| compound | symmetry | case | method | minimum Cl-Ru distance [Å] | displacement of Cl from the ideal lattice site [Å] |
|---|---|---|---|---|---|
| Ru | No. 194 | Ti on one Ru site paired with Cl displaced from the center of a second, vacant Ru site, 96-site cell, d_pair = 2.30 Å, site-to-site distance 2.65 Å, 2 host neighbors in common, CN(Cl–Ru) = 2 | r2SCAN meta-GGA | 2.34 | 0.57 |